{"formula": "RuTeS", "sg": "Pbca", "case": "(1 0 1) facet", "xc": "r2SCAN+rVV10", "surface energy γ [J/m2]": 1.28}
{"formula": "LiMgMnIn13GaAs16", "sg": "P1", "case": "(1 0 -1) facet", "xc": "r2SCAN+rVV10", "surface energy γ [J/m2]": 0.70}
{"formula": "Hg2Nb2O7", "sg": "Ima2", "case": "(110) surface", "xc": "r2SCAN meta-GGA", "surface energy γ [J/m2]": 0.90}
{"formula": "Th2Ni11Zn6", "sg": "R-3m", "case": "(0001) facet, NM calculation", "xc": "r2SCAN meta-GGA", "surface energy γ [J/m2]": 1.73}
{"formula": "Ti8P9", "sg": "P63/mmc", "case": "(10-12) facet", "xc": "r2SCAN meta-GGA", "surface energy γ [J/m2]": 1.43}
{"formula": "Tl4SiCS6", "sg": "P-1", "case": "(20-1) surface", "xc": "r2SCAN+rVV10", "surface energy γ [J/m2]": 0.22}
{"formula": "CsAg7Bi8F32", "sg": "I4/mmm", "case": "(2 1 3) facet", "xc": "r2SCAN meta-GGA", "remark": "perhaps lowered by a distortion", "surface energy γ [J/m2]": 0.37}
{"formula": "Ba3Sn(PF6)8", "sg": "Amm2", "case": "(0 1 0) facet", "xc": "r2SCAN+rVV10", "surface energy γ [J/m2]": 0.32}
{"formula": "Sr23HgZr4O32", "sg": "Cmmm", "case": "(110) surface", "xc": "r2SCAN meta-GGA", "surface energy γ [J/m2]": 0.62}
{"formula": "Cr2GeO6", "sg": "Cmmm", "case": "(3 9 1) facet", "xc": "r2SCAN meta-GGA", "surface energy γ [J/m2]": 1.16}
{"formula": "ordered TiOs2Sn0.5Ge0.5", "sg": "P4/mmm", "case": "(1 1 3) facet", "xc": "r2SCAN meta-GGA", "surface energy γ [J/m2]": 2.51}
{"formula": "Ca2Tl3InN", "sg": "P3m1", "case": "(0001) facet", "xc": "r2SCAN+rVV10", "surface energy γ [J/m2]": 0.51}
{"formula": "Tm3Pt3Ga8", "sg": "Immm", "case": "(112) surface", "xc": "r2SCAN meta-GGA", "surface energy γ [J/m2]": 1.32}
{"formula": "AgZn23O24", "sg": "C2/m", "case": "(010) surface", "xc": "r2SCAN meta-GGA", "remark": "may be polar", "surface energy γ [J/m2]": 0.78}
{"formula": "Pb3Ir2S3", "sg": "R-3", "case": "(10-11) facet", "xc": "r2SCAN+rVV10", "remark": "may be polar", "surface energy γ [J/m2]": 0.99}
{"formula": "Ti3C", "sg": "R-3m", "case": "(01-15) facet", "xc": "DFT (PBEsol)", "surface energy γ [J/m2]": 2.40}
{"formula": "Zn6In5GaAs6Te6", "sg": "P1", "case": "(2 0 -1) facet", "xc": "r2SCAN+rVV10", "surface energy γ [J/m2]": 0.65}
{"formula": "(CO2)(TeF6)2", "sg": "C2/m", "case": "(11-1) surface", "xc": "r2SCAN+rVV10", "surface energy γ [J/m2]": 0.11}
{"formula": "Sr4PtBO3N", "sg": "P4/nmm", "case": "(1 1 0) facet", "xc": "DFT-LDA", "surface energy γ [J/m2]": 0.78}
{"formula": "Sc5MgCu4", "sg": "P4/m", "case": "(2 0 1) facet", "xc": "r2SCAN meta-GGA", "surface energy γ [J/m2]": 1.35}
{"formula": "CaGd2Al4SiO12", "sg": "I41/acd", "case": "(1 0 1) facet", "xc": "r2SCAN meta-GGA", "surface energy γ [J/m2]": 1.82}
{"formula": "Cr3Nb9S16", "sg": "C2/m", "case": "(0 0 1) facet", "xc": "r2SCAN meta-GGA", "surface energy γ [J/m2]": 0.58}
{"formula": "CuRhO2", "sg": "P63/mmc", "case": "(21-30) facet", "xc": "r2SCAN+U", "surface energy γ [J/m2]": 1.50}
{"formula": "AcBr3", "sg": "P63/m", "case": "(12-30) facet", "xc": "r2SCAN+rVV10", "surface energy γ [J/m2]": 0.28}
{"formula": "ScHf3O6", "sg": "Cmm2", "case": "(2 0 1) facet", "xc": "r2SCAN meta-GGA", "surface energy γ [J/m2]": 1.45}
{"formula": "La4GeN2", "sg": "Cmcm", "case": "(0 1 0) facet", "xc": "r2SCAN meta-GGA", "remark": "perhaps lowered by a distortion", "surface energy γ [J/m2]": 0.67}
{"formula": "AuHg2", "sg": "P63/mmc", "case": "(20-21) facet", "xc": "r2SCAN+rVV10", "remark": "perhaps lowered by a distortion", "surface energy γ [J/m2]": 0.41}
{"formula": "Mn2Co3Ga", "sg": "P-3m1", "case": "(10-14) facet", "xc": "r2SCAN meta-GGA", "surface energy γ [J/m2]": 2.22}
{"formula": "NiCu2Zn2", "sg": "I4/mmm", "case": "(107) surface, no spin", "xc": "r2SCAN meta-GGA", "surface energy γ [J/m2]": 1.51}
{"formula": "MoCo2Zn", "sg": "Fm-3m", "case": "(3 3 1) facet", "xc": "r2SCAN meta-GGA", "surface energy γ [J/m2]": 2.67}
{"formula": "Cr2WO6", "sg": "P-31m", "case": "(21-30) facet", "xc": "r2SCAN meta-GGA", "surface energy γ [J/m2]": 1.65}
{"formula": "ordered Sr0.5Ca0.5I2", "sg": "P212121", "case": "(3 1 0) facet", "xc": "r2SCAN+rVV10", "surface energy γ [J/m2]": 0.31}